First-principles data

According to r2SCAN+rVV10, a loss peak (mostly the antisymmetric C-H stretch of CH2 bonded to two C) in the infrared difference spectrum (after less before, reacting groups only, field normal to the surface, 20 cm-1 line width) of the step O-Ru(EtCp)* + N2H4 → O-Ru(NHNH2)* + EtCpH (earlier: Ru(EtCp)(dmpd) binds at O-H and loses dmpd as Hdmpd; dmpd = 2,4-dimethylpentadienyl) on hydroxylated (101) face of α-cristobalite SiO2 with 4.9 OH nm⁻² present as single silanols (1.6 nm² cell) (remark: such values missed their lab check in r2SCAN+rVV10; the product may have lower forms) has a harm. freq. of 3033 cm⁻¹.
At the HSE06 at r2SCAN's lattice level, Mg on Si's site next to Si on N's site in beta-Si3N4 (space group P63/m) (charge -1, C1 symmetry, local vibrational mode: the highest of 6, mostly of atoms other than the defect's Mg) (remark: the structure may be metastable in r2SCAN) shows a harm. freq. of 1269 cm⁻¹.
At the rev-vdW-DF2 level, the band of the Ru-C stretch of CH bonded to two C and Ru (mixed with the skeletal bend at CH bonded to two C and Ru; the lower in wavenumber of 2 such; 2 modes per cell) at the reacting site after the step RuCp2 → Ru(C5H5)* + C5H5* on bare (0001)-oriented Ru (1.0 nm² cell) (remark: such values missed their lab check in r2SCAN+rVV10; the product may have lower forms) shows an intensity-weighted harmonic frequency ΣI_iω_i/ΣI_i of 297 cm⁻¹.
At the rev-vdW-DF2 level, the band of the Si-O stretch of OH bonded to Si (2 modes per cell) at the reacting site before the step O-H* + MoO2Cl2 → O-MoO2Cl* + HCl on OH/H-terminated Si(100)-(2×1) (one of each per dimer, all OH on the same side of the dimer row) (1.2 nm² cell) shows an intensity-weighted harmonic frequency ΣI_iω_i/ΣI_i of 783 cm⁻¹.
According to PBEsol, the band of the rock of CH3 bonded to N (the 2nd highest in wavenumber of 4 such; one mode per cell) at the reacting site after the step SiMe2(NMe2)2 → SiMe2(NMe2)* + NMe2* on bare α-Al2O3(0001) slab (1.4 nm² cell) (remark: such values missed their lab check in r2SCAN+rVV10; other bonds also changed, which the equation doesn't show; the product may have lower forms) has a harm. freq. of 1194 cm⁻¹.
According to rev-vdW-DF2, the band of the O-H stretch of weakly hydrogen-bonded OH bonded to Ga (one mode per cell) at the reacting site after the step O-H* + AlMe3 → O-AlMe2* + CH4 on a-InGaZnO4 (6.9 OH/nm²) (1.2 nm² cell) (remark: such values missed their lab check in r2SCAN+rVV10; one small patch, and a learned potential made the glass; the product may have lower forms) has a harm. freq. of 3633 cm⁻¹.
At the r2SCAN+rVV10 level, the band of the antisymmetric Si-F stretch of F bonded to Mo and Si (one mode per cell) at the reacting site before the step F* + SiF3* → SiF4 (earlier: SiF4 dissociates at its bond to F) on bare (110)-oriented Mo (1.1 nm² cell) (remark: such values missed their lab check in r2SCAN+rVV10) shows a harm. freq. of 713 cm⁻¹.
According to PBEsol at r2SCAN's lattice, the complex formed by an Al atom occupying a Hf lattice site and a S atom occupying an O lattice site (Al_Hf–S_O) in m-HfO2 (charge +3, at a 3-fold site of O, C1 symmetry, local vibrational mode: the 2nd highest of 2, mainly a stretch of O-S) (remark: its lab check passed, but had no case like this; may lie within the host's longitudinal optical band) has a harm. freq. of 833 cm⁻¹.
According to r2SCAN+rVV10, a gain peak (mostly the O-H stretch of weakly hydrogen-bonded OH bonded to Si) in the infrared difference spectrum (after less before, reacting groups only, field normal to the surface, 20 cm-1 line width) of the step O-H* + HfCl4 → O-HfCl3* + HCl on 4H-SiC(0001) passivated with one OH group per surface silicon (1.0 nm² cell) (remark: an idealized termination; the product may have lower forms) has a harm. freq. of 3673 cm⁻¹.
According to HSE06, the complex formed by In at a substitutional site and interstitial F (In_Ge–F_i) in diamond-cubic Ge (space group Fd-3m) (at the measured lattice, charge 0, C1 but nearly Cs symmetry, local vibrational mode: the 2nd highest of 2) (remark: the cell may be too small) has a harmonic vibrational frequency (64-site supercell, single k-point) of 310 cm⁻¹.